DFT results

With HSE06-D3(BJ)//r²SCAN+rVV10, we obtain for the reaction Zr(NH3)2* + 4 F* → ZrF4(NH3)2(g) at the added Zr atom (originally bonded to 6 F) on β-ZrF4(100) + 1 ZrF4 unit (1.54 nm² slab cell) (remark: not checked against measurements) an etch product desorption energy of 2.80 eV.
With rev-vdW-DF2//r²SCAN+rVV10, we obtain for the reaction AlCl2* + F* → Al vacancy + AlFCl2(g) at a top Al atom (originally bonded to 2 O and 2 F) on amorphous-phase Al2O3, θ(F) = 7.2 nm⁻² (1.11 nm² slab cell) (remark: not checked against measurements; a state may be metastable; one patch of a glass that a learned potential made; the surface is metastable, as it has a lower form) an etch product desorption energy of 2.67 eV.
Calculations on the reaction Cu(acac)* → Cu(acac)(g) at the added Cu atom (originally bonded to 3 Cu) on Cu(111) with an adatom (1.37 nm² slab cell) with rev-vdW-DF2//r²SCAN+rVV10 (remark: not checked against measurements) yield an etch product desorption energy of 2.21 eV.
With r²SCAN+rVV10, we obtain for the reaction Ni(acac)* + Cl* → Ni vacancy + NiCl(acac)(g) at a top Ni atom (originally bonded to 5 Cl) on NiCl2(10-14) surface (1.44 nm² slab cell) (remark: not checked against measurements) an etch product desorption energy of 2.94 eV.
Calculations on the reaction Hf(THF)2* + 4 Cl* → Hf vacancy + HfCl4(THF)2(g) at a top Hf atom (originally bonded to 4 O and 3 Cl) on chlorinated monoclinic HfO2(-111), with 9.2 Cl per nm² (1.31 nm² cell) with HSE06-D3(BJ)//r²SCAN+rVV10 (remark: not checked against measurements; a state may be metastable; crowded by its periodic images; includes the strain of a crowded layer; may include a rearrangement of the surface) yield an etch product desorption energy of 2.08 eV.
With ωB97M-V//r²SCAN+rVV10, we obtain for the reaction In(C2H5)2* + F* → In vacancy + InF(C2H5)2(g) at a top In atom (originally bonded to 6 F) on InF3(01-12) surface (1.17 nm² slab cell) (remark: not checked against measurements; a state may be metastable) an etch product desorption energy of 2.67 eV.
With ωB97M-V//r²SCAN+rVV10, we obtain for the reaction HfCl2* + 2 F* → Hf vacancy + HfF2Cl2(g) at a top Hf atom (originally bonded to 6 F) on amorphous form of HfF4 (1.39 nm² slab cell) (remark: not checked against measurements; one site of one small amorphous model) an etch product desorption energy of 3.02 eV.
Calculations on the reaction Ga(CH3)3* → Ga(CH3)3(g) at the added Ga atom (originally bonded to 6 F) on GaF3(01-12) + 1 GaF3 unit (2.01 nm² slab cell) with RPBE//r²SCAN+rVV10 (remark: not checked against measurements; a state may be metastable) yield an etch product desorption energy of 0.82 eV.
With rev-vdW-DF2//r²SCAN+rVV10, we obtain for the reaction HfBr4* → Hf vacancy + HfBr4(g) at a top Hf atom (originally bonded to already come out onto the surface, 6.3 Å from its site, and has 6 F) on fluorinated m-HfO2(-111) with 18.3 F/nm² (on a reconstructed surface, cell area 1.31 nm²) (remark: not checked against measurements; a state may be metastable; the surface has many rebuilt forms, and lower ones may exist; the surface is metastable, as it has a lower form) an etch product desorption energy of 2.02 eV.
With RPBE//r²SCAN+rVV10, we obtain for the reaction AlI2* + F* → Al vacancy + AlFI2(g) at a top Al atom (originally bonded to 5 F) on amorphous AlF3 (1.39 nm² cell) (remark: not checked against measurements; one site of one small amorphous model) an etch product desorption energy of 1.75 eV.
With rev-vdW-DF2//r²SCAN+rVV10, we obtain for the reaction Zr(NH2)4* → Zr vacancy + Zr(NH2)4(g) at a top Zr atom (originally bonded to 6 F) on (100) surface of β-ZrF4 (1.54 nm² slab cell) (remark: not checked against measurements; a state may be metastable) an etch product desorption energy of 3.72 eV.
With rev-vdW-DF2//r²SCAN+rVV10, we obtain for the reaction ScCl* + 2 F* → Sc vacancy + ScF2Cl(g) at a top Sc atom (originally bonded to 5 F) on 5-fold site on the ScF3(100) surface (1.62 nm² slab cell) (remark: not checked against measurements; the vacancy's form may be peculiar to r2SCAN+rVV10) an etch product desorption energy of 5.07 eV.